First-principles data

ReC4O4Cl (P21/c, #14)
functional: HSE
calculated Eg^dir: 3.79 eV
bandgap calculated with spin–orbit coupling (SOC): 3.66 eV